calcium palladium zinc arsenide (Ca$_{3}$Pd$_{2}$Zn$_{2}$As$_{4}$) [P-3m1] | DFT (r2SCAN) | calculated band gap 0.00 eV
manganese tantalum oxide (MnTaO$_{4}$) [P-1] | hybrid DFT (HSE06) | calculated band gap 3.10 eV
Sc7TaB24O48 [P1] | hybrid DFT (HSE06) | calculated band gap 1.95 eV
HgPd$_{31}$La$_{16}$B$_{32}$C$_{16}$ [I-42m] | DFT (r2SCAN) | calculated band gap 0.00 eV